Calculated properties

Q: What does BEEF-vdW, on RPBE's structures give for the (001) surface plane of Nb3Te2 [I4/mmm] (slab: large)?
A: The H adsorption energy (BEEF-vdW) is 0.29 eV.

Task: estimate the BEEF-vdW, on RPBE's structures result for the (311) surface plane of TaGa2 [Cmmm] (slab: large).
Answer: H adsorption energy (BEEF-vdW) -0.29 eV

Q: What does BEEF-vdW, on RPBE's structures give for the (0001) surface plane of AlB2 [P6/mmm]?
A: The H adsorption energy (BEEF-vdW) is -0.33 eV.

Q: What does BEEF-vdW, on RPBE's structures give for the (112) surface of TmPd5Si [P4/mmm]?
A: The H adsorption energy (BEEF-vdW) is -0.61 eV, the S adsorption energy (BEEF-vdW) is -1.65 eV and the BEEF-vdW adsorption energy of H relative to that of S is 1.04 eV.

Q: What does BEEF-vdW, on RPBE's structures give for the (001) surface of Ca2Pd5As2 [P4/mmm]?
A: The H adsorption energy (BEEF-vdW) is 0.46 eV, the E_ads of CO (BEEF-vdW) is -0.54 eV and the hydrogen adsorption energy minus CO adsorption energy calculated with the BEEF-vdW functional is 1.00 eV.

Q: What does BEEF-vdW, on RPBE's structures give for the (101) surface of Zr6Pb2O [P4/mnc]?
A: The H adsorption energy (BEEF-vdW) is -1.08 eV.

Q: What does BEEF-vdW, on RPBE's structures give for the (001) surface plane of Ta6S [P-1]?
A: The H adsorption energy (BEEF-vdW) is -1.00 eV.

Q: What does BEEF-vdW, on RPBE's structures give for the (0001) surface of NaFe6Ge6 [P6/mmm] (slab: large)?
A: The H adsorption energy (BEEF-vdW) is -0.54 eV, the N adsorption energy (BEEF-vdW) is 0.01 eV and the BEEF-vdW adsorption energy of H relative to that of N is -0.55 eV.

Task: estimate the BEEF-vdW, on RPBE's structures result for the (112) surface plane of Ni6SiAs [P4/mmm] (slab: large).
Answer: H adsorption energy (BEEF-vdW) -0.645 eV

Task: estimate the BEEF-vdW, on RPBE's structures result for the (100) surface plane of face-centered cubic La.
Answer: H adsorption energy (BEEF-vdW) -0.64 eV, E_ads of CO (BEEF-vdW) -2.81 eV and hydrogen adsorption energy minus CO adsorption energy calculated with the BEEF-vdW functional 2.17 eV

Q: What does BEEF-vdW, on RPBE's structures give for the (0001) surface of Mo2Ga2C [P63/mmc]?
A: The H adsorption energy (BEEF-vdW) is -0.39 eV, the N adsorption energy (BEEF-vdW) is -0.27 eV and the BEEF-vdW adsorption energy of H relative to that of N is -0.12 eV.

Task: estimate the BEEF-vdW, on RPBE's structures result for the (221) surface plane of Tm5Rh4Ge10 [P4/mbm].
Answer: H adsorption energy (BEEF-vdW) -0.72 eV, E_ads of CO (BEEF-vdW) -1.44 eV and hydrogen adsorption energy minus CO adsorption energy calculated with the BEEF-vdW functional 0.73 eV

Task: estimate the BEEF-vdW, on RPBE's structures result for the (10-11) surface plane of ZrBeB [P-6m2].
Answer: H adsorption energy (BEEF-vdW) -1.25 eV, E_ads of CO (BEEF-vdW) -2.05 eV and hydrogen adsorption energy minus CO adsorption energy calculated with the BEEF-vdW functional 0.80 eV

Q: What does BEEF-vdW, on RPBE's structures give for the (110) surface of Au2ZrAl [Fm-3m]?
A: The H adsorption energy (BEEF-vdW) is -0.25 eV, the E_ads of CO (BEEF-vdW) is -1.31 eV and the hydrogen adsorption energy minus CO adsorption energy calculated with the BEEF-vdW functional is 1.06 eV.

Task: estimate the BEEF-vdW, on RPBE's structures result for the (001) surface plane of ZrPd5Si [P4/mmm].
Answer: H adsorption energy (BEEF-vdW) -0.31 eV, O adsorption energy (BEEF-vdW) -0.18 eV and BEEF-vdW adsorption energy of H relative to that of O -0.13 eV

Q: What does BEEF-vdW, on RPBE's structures give for the (110) surface plane of ZrTiC [Imma] (slab: large)?
A: The H adsorption energy (BEEF-vdW) is -0.96 eV.

Q: What does BEEF-vdW, on RPBE's structures give for the (0001) surface of CsPd2Te3 [P-3m1] (remark: relaxed again to a c axis 7% longer than its try's)?
A: The H adsorption energy (BEEF-vdW) is 0.71 eV, the S adsorption energy (BEEF-vdW) is 0.22 eV and the BEEF-vdW adsorption energy of H relative to that of S is 0.49 eV.

Q: What does BEEF-vdW, on RPBE's structures give for the (103) surface of RbAu2In5 [Immm] (remark: relaxed again to a volume 11% larger than its try's)?
A: The H adsorption energy (BEEF-vdW) is 0.39 eV, the E_ads of CO (BEEF-vdW) is -0.05 eV and the hydrogen adsorption energy minus CO adsorption energy calculated with the BEEF-vdW functional is 0.44 eV.

Task: estimate the BEEF-vdW, on RPBE's structures result for the (510) surface of Zr5S2 [C2/c].
Answer: H adsorption energy (BEEF-vdW) -1.10 eV

Q: What does BEEF-vdW, on RPBE's structures give for the (0001) surface of Lu3Th [P63/mmc]?
A: The H adsorption energy (BEEF-vdW) is -0.88 eV.

Task: estimate the BEEF-vdW, on RPBE's structures result for the (210) surface plane of MoCoB [Pnma].
Answer: H adsorption energy (BEEF-vdW) -0.68 eV, E_ads of CO (BEEF-vdW) -1.92 eV and hydrogen adsorption energy minus CO adsorption energy calculated with the BEEF-vdW functional 1.23 eV

Task: estimate the BEEF-vdW, on RPBE's structures result for the (001) surface plane of Co9Si4 [I4/mcm].
Answer: H adsorption energy (BEEF-vdW) -0.31 eV, S adsorption energy (BEEF-vdW) -1.83 eV and BEEF-vdW adsorption energy of H relative to that of S 1.52 eV

Task: estimate the BEEF-vdW, on RPBE's structures result for the (130) surface of V3GaO [Cmcm].
Answer: H adsorption energy (BEEF-vdW) -0.65 eV

Task: estimate the BEEF-vdW, on RPBE's structures result for the (001) surface of Sc3MnC4 [Immm].
Answer: H adsorption energy (BEEF-vdW) -0.81 eV, N adsorption energy (BEEF-vdW) -1.08 eV and BEEF-vdW adsorption energy of H relative to that of N 0.27 eV

Q: What does BEEF-vdW, on RPBE's structures give for the (001) surface plane of ErFe5Al7 [Imm2]?
A: The H adsorption energy (BEEF-vdW) is -0.55 eV, the S adsorption energy (BEEF-vdW) is -2.34 eV and the BEEF-vdW adsorption energy of H relative to that of S is 1.79 eV.

Task: estimate the BEEF-vdW, on RPBE's structures result for the (0001) surface plane of V4AlSnC2 [P-6m2].
Answer: H adsorption energy (BEEF-vdW) -0.41 eV, E_ads of OH (BEEF-vdW) -0.75 eV and hydrogen adsorption energy minus OH adsorption energy calculated with the BEEF-vdW functional 0.34 eV

Task: estimate the BEEF-vdW, on RPBE's structures result for the (111) surface plane of La2Al3Si [Pmm2].
Answer: H adsorption energy (BEEF-vdW) -0.57 eV, S adsorption energy (BEEF-vdW) -2.77 eV and BEEF-vdW adsorption energy of H relative to that of S 2.19 eV

Q: What does BEEF-vdW, on RPBE's structures give for the (111) surface plane of L12 Ni3Si?
A: The H adsorption energy (BEEF-vdW) is -0.73 eV, the S adsorption energy (BEEF-vdW) is -1.71 eV and the BEEF-vdW adsorption energy of H relative to that of S is 0.99 eV.

Q: What does BEEF-vdW, on RPBE's structures give for the (001) surface plane of La2Pd2Ga [P4/mbm] (slab: large)?
A: The H adsorption energy (BEEF-vdW) is -0.71 eV, the E_ads of CO (BEEF-vdW) is -2.38 eV and the hydrogen adsorption energy minus CO adsorption energy calculated with the BEEF-vdW functional is 1.67 eV.

Q: What does BEEF-vdW, on RPBE's structures give for the (310) surface plane of YZr4N4 [I4/m]?
A: The H adsorption energy (BEEF-vdW) is -0.66 eV.

Q: What does BEEF-vdW, on RPBE's structures give for the (010) surface of Hf3AlO [Cmcm]?
A: The H adsorption energy (BEEF-vdW) is -0.79 eV.

Q: What does BEEF-vdW, on RPBE's structures give for the (0001) surface plane of Zr5Pb3Te [P63/mcm]?
A: The H adsorption energy (BEEF-vdW) is -0.86 eV.